Calculated properties

## C₈H₁₂Br₄ in P2₁/c, #14
r²SCAN+rVV10 results
bulk modulus divided by modulus of rigidity: 2.17
longitudinal wave velocity: 2.85 km/s
speed of sound (transverse waves): 1.52 km/s
Debye-averaged speed of sound: 1.70 km/s
θ_Debye: 223 K
glass limit of κ_lat: 0.64 W/m-K

## As₃CSc₈Te₄ in R-3m, #166
r²SCAN results
absorption cross section per unit volume of a small sphere in water from 400 to 700 nm: 10 μm²/μm³
absorption cross section per unit volume of a small sphere in water from 700 to 1350 nm: 6.1 μm²/μm³

## AlNi₄Si₃Zr₂ in P-4m2, #115
r²SCAN results
cell volume per atom: 13.8 Å³ per atom

## C₁₂H₁₁IN₂S in Cc, #9
r²SCAN results
r2SCAN band gap without spin-orbit coupling: 3.15 eV

## NiPaRbS₃ in Cmcm, #63
r²SCAN shifted to the HSE06 gap results
calculated absorption threshold measured from the band-gap energy: 0.06 eV
photon energy hν at the 10 per micron onset of direct absorption: 1.87 eV
theoretical maximum power conversion efficiency of a 0.5 μm thick solar cell from direct absorption: 29.8 %

## HfPtZr₂ in Imm2, #44
r²SCAN results
electronic DOS at the Fermi energy: 1.01 per eV per atom

## BiEu₃Hf₄O₁₄ in R-3m, #166
r²SCAN results
width of the fully spin-polarized energy window below the VBM: 0.33 eV
width of the fully spin-polarized energy window above the CBM: 3.38 eV

## Mn₂O₂₄P₆SnV₃ in P1, #1
r²SCAN+U results
NN P–O separation: 1.50 Å
NN V–O separation: 1.86 Å
NN Sn–O separation: 1.99 Å
NN Mn–O separation: 2.16 Å

## AmNa₂S₃ in C2/m, #12
r²SCAN results
Am 6d orbital occupancy per atom: 2.3
Am 5f orbital occupancy per atom: 6.3
normalized first moment of the occupied Am 5f projected density of states about EF: -1.06 eV
S 3p orbital occupancy per atom: 4.7
normalized first moment of the occupied S 3p projected density of states about EF: -1.90 eV

## Al₁₃Ca₇ in P-3m1, #164
r²SCAN results
absorption cross section per unit volume of a small sphere in water from 400 to 700 nm: 15 μm²/μm³
absorption cross section per unit volume of a small sphere in water from 700 to 1350 nm: 5.4 μm²/μm³

## CCr₂ScSi₂Y in Cm, #8
r²SCAN results
elastic stiffness constant C44: 105 GPa
elastic stiffness constant C55: 84.8 GPa
elastic stiffness constant C66: 78.0 GPa
elastic stiffness constant C15: 23.7 GPa
elastic stiffness constant C25: -0.1 GPa
elastic stiffness constant C35: -2.0 GPa

## Ga₃Mn₂Ti in Cmmm, #65
r²SCAN results
elastic stiffness constant C11: 183 GPa
elastic stiffness constant C12: 50.1 GPa
elastic stiffness constant C13: 75.1 GPa
elastic stiffness constant C22: 164 GPa
elastic stiffness constant C23: 69.3 GPa
elastic stiffness constant C33: 168 GPa